{"compound": "monoclinic calcium heptafluorotantalate (CaTaF7)", "space_group": "P21/m, No. 11", "method": "r2SCAN", "formation enthalpy [eV per atom]": -3.78}
{"compound": "monoclinic Cr5GaSe8", "space_group": "C2/m, No. 12", "method": "r2SCAN", "mean Bader atomic volume of gallium [Å³]": 27.2, "mean Bader atomic volume of chromium [Å³]": 10.6, "mean Bader atomic volume of selenium [Å³]": 27.5}
{"compound": "cubic O6SbSr2Y", "space_group": "Fm-3m, No. 225", "method": "r2SCAN", "frequency of the uppermost O NQR line [MHz]": 0.968}
{"compound": "tetragonal NbRh2Ta5", "space_group": "P-4m2, No. 115", "method": "r2SCAN", "N_5d(EF) of Ta in states/(eV·Ta atom)": 0.36, "N_4d(EF) of Nb in states/(eV·Nb atom)": 0.44, "N_4d(EF) of Rh in states/(eV·Rh atom)": 0.30}
{"compound": "trigonal C2Ca2Ir", "space_group": "P-3m1, No. 164", "method": "r2SCAN", "average Ca Bader charge [e]": 1.40, "average Ir Bader charge [e]": -1.03, "average C Bader charge [e]": -0.88}
{"compound": "orthorhombic Cu5Ga7Mg", "space_group": "Imm2, No. 44", "method": "r2SCAN", "imaginary part of the interband dielectric function at 3 eV": 13, "imaginary part of the interband dielectric function at 5 eV": 5.7}
{"compound": "monoclinic AsSb2SeSr6", "space_group": "P21/c, No. 14", "method": "r2SCAN+rVV10", "DOS at the Fermi level [per eV per atom]": 0.20}
{"compound": "orthorhombic BaBiLi3Sb2Sr2", "space_group": "Amm2, No. 38", "method": "r2SCAN shifted to the HSE06 gap+SOC", "refractive index na at 589 nm": 3.91, "refractive index nb at 589 nm": 4.09, "nc(589 nm)": 4.07}